Computed values

Calculations on substitutional Pt on the Al site at the Al(001)/Si(001) interface (sheet concentration of 1.69×10¹⁴ atoms/cm²) with HSE06 (remark: the contact is strongly strained; an idealized interface; the same calculation in r2SCAN failed its lab check) yield an energy relative to the main interface site (in place of Al, in the second atomic layer of Al) of 0.00 eV and an energy relative to the main interface site (in place of Al, in the interior of Al) of 0.39 eV.
Calculations on ZnS(110) (F-43m) on top of BeSe(110) (F-43m) with r2SCAN+rVV10 yield a valence offset (film less substrate) of -0.40 eV.